Simulation summary

AgSn4 (space group Ccce, no. 68) / HSE06 (remark: without LO-TO splitting) / highest Γ-point phonon frequency: 142 cm^-1
CuInSiSe4 (space group I-4) / r²SCAN (remark: without LO-TO splitting) / highest Γ-point phonon frequency: 415 cm^-1
Co2MoSi3 (space group P-4m2) / PET-OMat-S (machine-learned potential) (remark: without LO-TO splitting) / highest Γ-point phonon frequency: 377 cm^-1
LaSc2N (space group R-3m, no. 166) / MACE-MPA-0 (machine-learned potential) (remark: without LO-TO splitting) / highest Γ-point phonon frequency: 376 cm^-1